Calculated properties

dissociation of adsorbed SiH2I2 into SiH2I* and I* on Si-terminated NiSi2(111) bearing 1.7 PF3 per nm², 1.15 nm² surface supercell
functional: harmonic transition-state theory on RPBE//rev-vdW-DF2
remark: an adsorbed state may be short-lived; only an estimate, as no saddle converged
300 °C reverse rate constant per site at unit coverages, log10(k/s⁻¹): -0.9

Si0.5Ge0.5(100)-(2×1), with one H on each dimer atom, etch step (*Ge)(*Si)(*SiH)Ge(OH) + H2O(g) → (*Ge)(*Si)Ge(OH)2 + *SiH2 (H2O breaking the Ge-Si dimer bond), at the Ge that starts bonded to O at 1.81, Si at 2.40, Si at 2.48 and Ge at 2.45 Å, whose 2.48 Å bond breaks, 1.22 nm² cell
functional: r2SCAN+rVV10
remark: this method missed its lab check on barriers; one random arrangement of the alloy
E_act (adsorbed reactants → TS): 1.41 eV
energy of the transition state with respect to the infinitely separated reactants: 0.90 eV
E_a,rev: 1.30 eV

niobium mononitride (NbN) in Fm-3m, no. 225, compressed along the [111] axis, cell otherwise free to relax
functional: r²SCAN
remark: in r2SCAN the structure is unstable, or nearly so, even before it's strained
shortest interatomic distance d(Nb–N) at the highest stress for pairs that were neighbours before straining: 2.21 angstrom
max. Nb-N interatomic distance at max. stress (zero-strain neighbor list): 2.21 angstrom

α-cristobalite SiO2(101) with 4.9 F per nm², ligand transfer F* + HfCl4 → Cl* + HfFCl3, which hands Cl to a top Si atom (originally bonded to 3 O and 1 F), 1.63 nm² cell
functional: RPBE//r2SCAN+rVV10
remark: r2SCAN+rVV10 missed its lab check on barriers; a higher saddle may lie on the way
E(TS) − E(adsorbed state): 1.42 eV
E_TS − E_separated reactants: 1.73 eV
reverse barrier from the adsorbed products: 1.09 eV
overall activation energy with desorption included, taken as the largest climb from any state to a later one: 1.73 eV

the reaction CH2CHCC* → CHCHCC* + H* on Al/Ru-terminated RuAl(110)
functional: harmonic transition-state theory on RPBE//rev-vdW-DF2
log10(k_f/s⁻¹) at 200 °C: 11.7
log10(k_f/s⁻¹) at 300 °C: 12.0
log10(k_f/s⁻¹) at 400 °C: 12.2
300 °C reverse rate constant per site at unit coverages, log10(k/s⁻¹): 8.6

a-InZnO (In:Zn = 1:2), O atom (bonded to 4 Zn; 2.99 Å from the defect) at an O vacancy with one H 2.5 Å away (charge -1; as H on metal; the missing O was bonded to 1 In and 3 Zn; the metals nearest to the vacant site are In at 1.6 Å, Zn at 1.8 Å, Zn at 1.8 Å, Zn at 2.1 Å and In at 3.4 Å)
functional: r²SCAN
remark: not checked against measurements; a learned potential made the glass; it may ionize in a larger cell; metals trap two of the electrons, and in HSE06 such forms are almost never as stable as charge +1; without the cell's charged background, about 0.2 eV higher per unit of positive charge; with the core hole its sign may differ
initial-state O 1s core-level shift (CLS) from the mean O binding energy in the defect-free film: 0.16 eV
initial-state O 1s core-level binding energy shift relative to the same atom in the defect-free structure: -0.13 eV

gas-phase protolysis Sc(Me-amd)Cp2 + HCOOH → Sc(Me-amd)(HCOO)Cp + CpH, Me-amd: N,N'-dimethylacetamidinate
functional: ωB97X-D3(BJ)
change in entropy from reactants to products at 298 K and 1 bar: 8.1 J/(mol K)
ΔZPE of reaction: -3.9 kJ/mol

bare Ge(100) in the p(2×2) buckled-dimer reconstruction, surface Ge atom (bonded to 3 Ge, and to Cl of the adsorbate; 0.6 Å below the adsorbate-free surface's top heavy atom) beside intact adsorbed BCl3, adsorbate coverage of 0.78 per nm²
functional: PBEsol ΔSCF on r2SCAN+rVV10 geometries
remark: its lab check passed, but had no case like this; partly dissociated, with a bond stretched by over 18%; a 3p hole stands in for the 3d one; at best metastable, as a reacted form is lower
Ge 3d5/2 core ionization energy (relative to the vacuum level of the surface with no adsorbate, calibrated using one experimental peak): 34.12 eV
Ge 3d5/2 binding energy shift relative to the substrate peak: 0.29 eV

NF3 adsorbed on GaN(0001), with OH on three in four of the top Ga atoms and H2O on the rest, coverage 0.95 per nm², reacted: split into NOF (with O from the surface, unbound) and 2 × F (on Ga), 2 F-N bonds opened
functional: HSE06-D3//r2SCAN+rVV10
remark: not checked against measurements; the slab has an unscreened polarization field; the surface is metastable, as it has a lower form; other products may be lower
reactive adsorption energy from the gas (negative if exothermic): -3.77 eV

a-InGaO (In:Ga = 2:1), Ga atom (bonded to 5 O; 3.75 Å from the defect) at an O vacancy holding one H (charge +1; as H on metal; the missing O was bonded to 4 In; nearest metals In at 2.2 Å, In at 2.2 Å, In at 2.4 Å, In at 2.6 Å and In at 3.6 Å)
functional: LAK on r2SCAN geometries
remark: such values missed their lab check; a learned potential made the glass
⁷¹Ga NMR quadrupolar coupling parameter C_Q: 11.9 MHz

pristine hexagonal La2O3(0001), surface O atom (bonded to 3 La, and to Si of the adsorbate; 0.4 Å above the adsorbate-free surface's top heavy atom) beside reacted SiMe3Cl (split into C3H9Si (on O) and Cl (on La)), adsorbate coverage of 0.83 per nm²
functional: r2SCAN ΔSCF on r2SCAN+rVV10 geometries
remark: its lab check passed, but had no case like this; the substrate's O line converged slowly; other products may be lower
O 1s initial-state shift vs. the substrate line: 1.24 eV

sapphire (aluminium oxide), Mg–Ga complex (MgAl–GaAl), charge +1, spin 1, about C1 symmetry, nucleus: Mg with 6 O at 1.94 to 2.34 Å, part of the defect, 2.34 Å from the atom with the most spin
functional: DD-PBE0 on HSE06 geometries
remark: the isotropic part lacks core polarization
A_iso(²⁵Mg): 1.09 MHz
anisotropic ²⁵Mg hyperfine coupling constant b (A∥ = a + 2b): -0.30 MHz